Computed values

CaNi3ZnAl (space group P-62m), temperature: 800 by PET-MAD => difference between the largest and the smallest expansion along the cell's axes, from 300 K to 800 K, in dynamics under a universal potential 9.1 10⁻⁶/K